crystal & space group & system & method & remark & result \\
\hline
BaLa$_{47}$Ni$_{15}$C & Cm & - & r²SCAN & - & formation energy -0.14 eV per atom \\
BaSr$_8$CaBe$_4$Ti$_2$N$_{12}$ & P4/nmm & - & r²SCAN & - & formation energy -1.15 eV per atom \\
Ni$_3$ZnGaAl & P3m1 & - & r²SCAN & - & volumetric mass density 7.97 g cm⁻³; E$_{hull}$ (compound itself excluded from the hull) 11 meV per atom; atomization energy per atom 4.08 eV per atom; electronic DOS g(E$_F$) 0.47 per eV per atom \\
HfW$_2$O$_6$ & Pbcn & (001) slab & r²SCAN & perhaps lowered by a distortion & surface energy per unit area 0.75 J/m^2 \\
Ca$_2$Zr$_3$Ge$_4$ & Pnma & - & r²SCAN & - & average volume per atom 21.6 Å³/atom \\
LiAs$_3$O$_8$ & P2$_1$/c & (11$\bar{1}$) slab & r²SCAN & - & surface energy per unit area 0.88 J/m^2 \\
KTi2W5Bi intermetallic & P4/nmm & - & r2SCAN+rVV10 & - & average volume per atom 20.6 Å³/atom \\
CsLuY$_2$Zr$_2$N$_6$ & P$\bar{3}$m1 & - & GGA-PBEsol & - & net spin moment 0.00 μB per atom \\